## nickel(II) oxide (R3̄m)
r²SCANh results
net magnetic moment μ: 0.00 μ_B/atom

## sulvanite-type copper tantalum selenide, -1% uniaxial strain along [111]
PET-OMat-S (machine-learned potential) results
volume per atom: 23.2 Å^3/atom

## simple cubic bismuth
PET-OMat-S (machine-learned potential) results
bulk modulus: 44 GPa
lab value: Bi (R-3m): bulk modulus = 31.5 GPa (300 K)

## Ag₂NiMn₃O₈ (P6₃mc)
DFT-r2SCAN results
largest atomic spin magnetic moment: 3.040 Bohr magnetons